compound; symmetry; theory; result
Nb6IrAu; Pm-3, #200; r2SCAN+SOC; electronic DOS in a window of about ±0.4 eV centered on the Fermi energy 0.864 states/eV per atom
BeHg3Te2S2; Cmm2, #35; r²SCAN; highest zone-center phonon frequency of the computed cell 545.8 1/cm